Calculated properties

At the r2SCAN level, a neutral Pt-site vacancy (V(Pt)) in TaPt2 (Immm, no. 71) (27-atom cell) shows a near-Fermi-level density of states (DOS, window half-width ≈ 0.4 eV) of 0.519 states/eV per atom. According to PBEsol, Zr2Nb3MoN6 (Amm2) has a near-Fermi-level density of states (DOS, window half-width ≈ 0.4 eV) of 0.362 states/eV per atom and a highest Γ-point phonon frequency of the simulation cell of 651.8 cm-1. According to r2SCAN, YRu6As4 (P-6m2) (remark: doubtful: the average over energy may be far from the value at the Fermi level itself, and can even change the other way) has a near-Fermi-level density of states (DOS, window half-width ≈ 0.4 eV) of 0.504 states/eV per atom. At the PBEsol level, Bi on the Te site (Bi(Te)) in InTeS (Cmcm, no. 63) (1 in 12) shows a near-Fermi-level density of states (DOS, window half-width ≈ 0.4 eV) of 0.213 states/eV per atom. At the r2SCAN level, Ag5Cu3 (Pmm2, no. 25) shows a near-Fermi-level density of states (DOS, window half-width ≈ 0.4 eV) of 0.270 states/eV per atom. At the r²SCAN+SOC level, neutral H in an interstitial position (H(i)) in Zr7Te (Fm-3m, no. 225) (32-atom cell) shows a near-Fermi-level density of states (DOS, window half-width ≈ 0.4 eV) of 1.086 states/eV per atom. At the BLYP level, a neutral Rh-site vacancy (V(Rh)) (site 1 of 2) in Rh4PtAl5 (P4/mmm, no. 123) (40-atom cell) shows a near-Fermi-level density of states (DOS, window half-width ≈ 0.4 eV) of 0.332 states/eV per atom. According to vdW-DF2, Mo on the Pt site (Mo(Pt)) in PtAg3 (Pm-3m, no. 221) (11.1% Mo) (remark: doubtful: a missing or small moment may come from starting with too little spin, or none) has a near-Fermi-level density of states (DOS, window half-width ≈ 0.4 eV) of 0.505 states/eV per atom, a total spin moment per cell of 0.019 Bohr magnetons and a maximum spin magnetic moment on a single atom of 0.015 Bohr magnetons.